gaseous SiOF⁺, singlet, cation of: fluorooxosilicon / ωB97X-D3(BJ) / harmonic wavenumber of normal mode 1 of 4 in order of increasing frequency: 236 1/cm / harmonic wavenumber of normal mode 2 of 4 in order of increasing frequency: 237 1/cm / harmonic wavenumber of normal mode 3 of 4 in order of increasing frequency: 926 1/cm / harmonic wavenumber of normal mode 4 of 4 in order of increasing frequency: 1445 1/cm